Simulation summary

dielectric-dependent range-separated hybrid r2SCAN gives Hf adatom on free-standing monolayer 2H-MoSe2 (remark: a charge is only barely stable) a favored charge state with the Fermi energy at the gap centre of 1 e, an upper limit of the stable charge-state range of 2 e and a smallest stable q (signed) of -1 e.